Calculations on the (001) surface of BeP2 (P41212) (4.2 Å film) with HSE yield an average nearest-neighbor distance ⟨dNN⟩ of 2.114 angstrom, an extent of the slab's atomic coordinates along the surface normal of 2.775 angstrom and a smallest interatomic separation of 2.107 angstrom.

Calculations on the (100) surface of AgRbO2 (Cmcm, orthorhombic) (11.6 Å thin film) with r2SCAN+rVV10 yield an ionisation energy of 4.1 eV.

With SevenNet-l3i5 (machine-learned potential), we obtain for In_Ag (site 3 of 3) in CuAg2 (C2/m, monoclinic) (substitution level 1/24) a substitution energy E_sub of -0.1 eV.

With GGA-PBEsol, we obtain for In3Se2S2 (C2/m, monoclinic) a Debye temperature from elastic constants of 256.6 K.